DFT results

rev-vdW-DF2 predicts that the band of the Hf-O stretch of OH bonded to Hf (the 3rd highest in wavenumber of 3 such; 2 modes per cell) at the reacting site before the step Hf-O-H* + SiCl4 → Hf-O-SiCl3* + HCl (earlier: HfCl4 binds at O-H and loses Cl as HCl, then H2O replaces the grafted group's Cl with OH, releasing HCl (three times)) on (101) surface of α-cristobalite SiO₂ with 4.9 Q³ silanols/nm² (1.6 nm² supercell) (remark: not checked against measurements) has an IIR per cell (E ⊥ surface) of 6.2 km/mol.
PBEsol gives the band of the umbrella of CH3 bonded to Si (3 modes per cell) at the reacting site after the step O-H* + SiMe3(NMe2) → O-SiMe3* + HNMe2 on (0001)-oriented SiC (4H polytype) with one OH bonded to each uppermost silicon atom (1.0 nm² supercell) (remark: not checked against measurements; an idealized termination; the product may have lower forms; rough, from few k-points) an IR band intensity per simulation cell (sum over both field directions parallel to the surface) of 78 km/mol.
PBEsol predicts that the band of the scissor of NH2 bonded to Si (2 modes per cell) at the reacting site after the step N-H* + Si(nPr)Cl3 → N-Si(nPr)Cl2* + HCl on (0001)-oriented β-Si₃N₄ with 6.0 NH₂ and 6.0 NH surface species per nm² (1.5 nm² supercell) (remark: not checked against measurements; the product may have lower forms) has an IIR per cell (E ⊥ surface) of 27 km/mol.
rev-vdW-DF2 gives the band of the rock of NH2 bonded to N and Ru (mixed with the twist of NH2 bonded to N and Ru; one mode per cell) at the reacting site after the step N2H4 → NHNH2* + H* (N2H4 dissociates at a bond to H) on bare Ru(0001) (1.0 nm² cell) (remark: not checked against measurements; the product may have lower forms) an IIR per cell (E ⊥ surface) of 0.0 km/mol.
PBEsol gives the band of the bend of OH bonded to two Al (the 5th highest in wavenumber of 6 such; one mode per cell) on amorphous Al2O3 with 7.2 OH per nm² (1.1 nm² cell) (remark: not checked against measurements; one small patch, and a learned potential made the glass) an IIR per cell (E ⊥ surface) of 0.4 km/mol.
PBEsol predicts that the band of the Si-H stretch of SiH bonded to three Si (5 modes per cell) at the reacting site before the step Si-H* + Hf(NEtMe)4 → Si-Hf(NEtMe)3* + HNEtMe on Si(111) with 100% of its topmost atoms present as Si–H (one H each) (1.2 nm² supercell) (remark: not checked against measurements) has an IIR per cell (E ⊥ surface) of 58 km/mol.
r²SCAN+rVV10 predicts that the band of the O-H stretch of hydrogen-bonded OH bonded to two Hf (the higher in wavenumber of 2 such; one mode per cell) at the reacting site after the step O-H* + HfCl4 → O-HfCl3* + HCl on hydroxylated monoclinic HfO2(001), with 7.6 bridging OH per nm² (1.1 nm² cell) (remark: not checked against measurements; the product may have lower forms) has an IIR per cell (E ⊥ surface) of 4.5 km/mol.
r²SCAN+rVV10 predicts that the band of the bend of OH bonded to Si (the highest in wavenumber of 3 such; 2 modes per cell) on amorphous Si2N2O with 1.7 NH2, 3.4 OH and 3.4 NH per nm² (1.2 nm² cell) (remark: not checked against measurements; one small patch, and a learned potential made the glass) has an IIR per cell (E ⊥ surface) of 180 km/mol.
PBEsol gives the band of the symmetric Si-H stretch of SiH3 bonded to Ge (2 modes per cell) at the reacting site after the step Si2H6(g) → SiH3* + SiH3* (at the two atoms of one dimer (bare Ge and bare Ge)) on otherwise H-terminated Ge(001)-2×1 (2.6 nm² supercell) (remark: not checked against measurements; the product may have lower forms; rough, from few k-points) an IR band intensity per simulation cell (sum over both field directions parallel to the surface) of 73 km/mol.